1. orthorhombic Sc2CuRh3Si4 [#21]: LAK (remark: doubtful: it includes the strain energy of another functional's geometry) ΔH_mix relative to ScRh2Si2 (I4/mmm) and ScCu2Si2 (I4/mmm) 20.23 meV atom⁻¹